First-principles data

- amorphous SiO2 with 4.1 OH/nm², trimethylaluminium adsorbed on a full inhibitor layer of acetic acid (bound by AcOH + OH* → C2H3O2* + H2O; 3.4 per nm²), simulation cell cross-section 1.45 nm²: transition-state theory on r²SCAN+rVV10 (remark: not checked against measurements; one patch of a glass that a learned potential made; the slab has a lower form; with estimated vibrations) Arrhenius activation energy E_a,des for desorption of the intact molecule, T = 250 °C 1.22 eV, log10 of the prefactor of molecular desorption in s⁻¹ at 250 °C 18.8, log10 of the rate coefficient for molecular desorption in s⁻¹ at 150 °C 4.3, log10 of the rate coefficient for molecular desorption in s⁻¹ at 250 °C 7.1, log10 of the rate coefficient for molecular desorption in s⁻¹ at 350 °C 9.0